Calculations on Y_Ti-N_O in anatase (titanium dioxide) (charge -1, spin 1/2, about C2v symmetry, nucleus: Ti with 5 O at 1.92 to 1.99 Å and 1 N at 1.97 Å, 1.97 Å from the atom with the most spin, mean of 2 alike) with DD-PBE0 on HSE06 geometries (remark: this charge is never the stable one) yield a ⁴⁷Ti isotropic hyperfine coupling constant of 4.46 MHz, an axial component of the ⁴⁷Ti hyperfine tensor, (A∥ − a_iso)/2 of -0.31 MHz, a CQ(⁴⁷Ti) of -9.01 MHz and an integrated spin magnetization in the atom's Voronoi volume of -0.021 electrons.